First-principles data

Within ωB97M-V/SMD//B3LYP-D4, the scission of the Si-N bond of Si(NH2)2F-NHSiH3 (a Si3N4 model cluster) by HF2⁻ in aqueous solution (no further explicit waters, etchant at 1 mol/L, associative path) (remark: this method missed its lab check; with so few waters the separated reactants lie too high, so the etchant seems too reactive) is found to have a Gibbs energy of the reactant complex relative to the separated reactants (25 °C) of 12.6 kJ/mol, a Gibbs energy of the first transition state relative to the separated reactants (Si-F forms, 25 °C) of 29.5 kJ/mol, a Gibbs energy of the first intermediate relative to the separated reactants (adduct, 25 °C) of 5.9 kJ/mol, a Gibbs energy of the second transition state relative to the separated reactants (H transfer, 25 °C) of 34.4 kJ/mol, a Gibbs energy of the second intermediate relative to the separated reactants (adduct, 25 °C) of 14.5 kJ/mol and a Gibbs energy of the third transition state relative to the separated reactants (Si-N breaks, 25 °C) of 27.2 kJ/mol.
An ordered monolayer of the phosphonic acid C2H7O3P (R-PO(OH)2 → RPO3H* + ½ H2, R = ethyl) on bare Mo(110) surface (3.58 molecules per nm², 1 per cell) was studied in BEEF-vdW on rev-vdW-DF2 geometries (remark: not checked against measurements), where its reaction energy per molecule (from the uncoated surface and the gas, negative if favourable) equals -2.28 eV and its work function of the uncoated surface equals 4.79 eV.
Within transition-state theory on r2SCAN+rVV10, the reaction BuPO3H2 → O2P(OH)Bu* + H* (by O-H scission, opening one of the surface's Si-O bonds; BuPO3H2 = butylphosphonic acid) on amorphous SiO2 with 4.1 OH per nm² (1.45 nm² cell, gas at 10 Pa) (remark: this method missed its lab check on sticking probabilities; an unconfirmed saddle; one patch of a glass that a learned potential made; the slab has a lower form; with estimated vibrations) is found to have a log10 of the prefactor of the reaction from the adsorbed state in s⁻¹ (250 °C) of 12.1 and a log10 of the rate constant of the reaction from the adsorbed state in s⁻¹ (250 °C) of 7.6.
N on C's site next to P on Si's site in 4H-SiC [P63mc] (4H polytype, charge 0, on the C site with 4 Si at 1.88 to 1.90 Å and the Si site with 4 C at 1.88 to 1.89 Å, atom: C with 1 P at 1.81 Å and 3 Si at 1.88 to 1.91 Å, 1.8 Å from the defect) was studied in HSE06 ΔSCF on r2SCAN geometries (remark: such values missed their lab check), where its core-level C 1s binding-energy shift (relative to the same site in the perfect crystal) equals 0.56 eV and its core-level C 1s binding-energy shift (relative to the mean over C's sites in the perfect crystal) equals 0.53 eV.
Within binary-encounter-Bethe (BEB) theory on Hartree-Fock orbitals with an ωB97M-V threshold, gaseous SiCl3(OCH2CF3) (name: trichloro(2,2,2-trifluoroethoxy)silane) (remark: not checked against measurements) is found to have a total electron-impact ionization cross section at 100 eV of 17.6 Å², a total electron-impact ionization cross section at 200 eV of 14.8 Å², a total electron-impact ionization cross section at 500 eV of 9.12 Å² and a total electron-impact ionization cross section at 1000 eV of 5.65 Å².
Within PBEsol, interstitial B at the Σ3 (112)[1-10] symmetric tilt grain boundary in fluorite CoSi2 (one solute atom per 1.04 nm²) (remark: not checked against measurements; the fracture surfaces are metastable) is found to have a Rice-Wang change in the work of separation per solute atom (negative if embrittling) (solute at its most stable site on either fracture surface) of -0.46 eV.
The band of the bend of SiH bonded to four Si (2 modes per cell) at the reacting site after the step SnH4(g) → SnH3* + H* (at an adatom and the nearest rest atom (bare Si and bare Si)) on clean Si(111)-2×2 with adatoms (1.5 nm² cell) was studied in PBEsol (remark: not checked against measurements; the product may have lower forms), where its infrared intensity (per cell, field normal to the surface) equals 0.0 km/mol.
A Sn atom (bonded to 4 O, and to O of the surface) of intact adsorbed Sn(OMe)4 on hydroxyl-terminated α-Al2O3(0001) at a bridging OH coverage of 15.3 nm⁻² (coverage 0.73 per nm²) was studied in HSE06 ΔSCF on r2SCAN+rVV10 geometries (remark: its lab check passed, but had no case like this; its calibration, in a metal, may not carry over), where its core-level Sn 3d5/2 binding energy (from the vacuum level of the adsorbate-free surface, calibrated to one measured line) equals 491.58 eV.
the gas-phase reaction TaF5(CO) → TaF5 + CO was studied in ωB97M(2)//PBE0-D3(BJ) (remark: not checked against measurements), where its bond dissociation enthalpy at 298 K equals 40.9 kJ/mol.
Within a collision-limit estimate on r2SCAN-D4//PBE0-D3(BJ), the gas-phase reaction [WCl5]2 → 2 WCl5 (remark: not checked against measurements; a ground state's spin is unsure; spin-orbit coupling is treated only roughly) is found to have a log10 of an upper bound on the high-pressure rate constant in s⁻¹ (200 °C) of 12.5.
Within rev-vdW-DF2, an ordered monolayer of the alkyne C20H38 (R-C≡CH → RCC* + ½ H2, R = octadecyl) on bare W(110) surface (4.72 molecules per nm², 1 per cell) (remark: not checked against measurements) is found to have a reaction energy per molecule (from the uncoated surface and the gas, negative if favourable) of -5.16 eV, a reaction energy per area (from the uncoated surface and the gas, negative if favourable) of -24.4 eV/nm² and a work function of the uncoated surface of 5.07 eV.
Within r2SCAN+rVV10, SiH2I2 adsorbate on TiN(111) capped with a saturated NH layer in place of the next N layer (coverage 1.08 per nm², intact) (remark: an idealized termination; at best metastable, as a reacted form is lower in r2SCAN+rVV10) is found to have a net Bader charge on the adsorbate of 0.01 e and a work function change on adsorption of 0.13 eV.
Within r2SCAN+rVV10//rev-vdW-DF2, AlH2(N(CH3)2) adsorbed on Al/Ni-terminated NiAl(110) (remark: the same calculation in rev-vdW-DF2 missed its lab check) is found to have an adsorption energy (negative if bound) of -2.78 eV and a formation energy (against Al(s), CH4(g), NH3(g) and H2(g)) of -0.03 eV.
Within RPBE//rev-vdW-DF2, the ligand-dissociation step Ir(CF3C(O)CC(CF3)O)* ⟶ Ir* + CF3C(O)CC(CF3)O* at the Ir(111) surface is found to have an activation barrier from the adsorbed reactant of 0.87 eV.
Within HSE06, Na on Hf's site in monoclinic HfO2 [P21/c] is found to have a distance from the Na atom to its nearest neighbour, O (charge +1) of 2.04 Å, a displacement of the Na atom from the lattice site (charge +1) of 0.68 Å, a distance from the Na atom to its nearest neighbour, O (charge 0) of 2.14 Å, a displacement of the Na atom from the lattice site (charge 0) of 0.27 Å, a distance from the Na atom to its nearest neighbour, O (charge -1) of 2.17 Å and a displacement of the Na atom from the lattice site (charge -1) of 0.20 Å.
Substitutional ruthenium on the vanadium site (Ru_{V}) in V2N (divanadium nitride) [P-31m] (rich limits set by the pure elements or spontaneous vacancies, ignoring other compounds) was studied in PBEsol on r2SCAN geometries (remark: not checked against measurements), where its solution energy (V-rich, Ru from bulk Ru) equals 2.06 eV and its solution energy (N-rich, Ru from bulk Ru) equals 0.37 eV.